Task: estimate the PBEsol result for Sr₄As₃PF₄ (Cm, #8) (remark: doubtful: it relaxed to a cell whose proportions differ from the given one's by over 8%).
Answer: formation enthalpy -2.35 eV atom⁻¹